We ran r²SCAN on F6Hg3Se2Sn (C2/m) and found that its enthalpy of formation is -1.73 eV atom⁻¹.
When F10HgSr4 (I4/m) is calculated with r²SCAN, the enthalpy of formation is -3.71 eV atom⁻¹.
We ran r2SCAN+rVV10 on Bi2Eu3Na3Sb (P-62m) and found that its enthalpy of formation is -0.90 eV atom⁻¹.
We ran r2SCAN+rVV10 on Cs2S2SiTe (C2/m) and found that its enthalpy of formation is -1.17 eV atom⁻¹.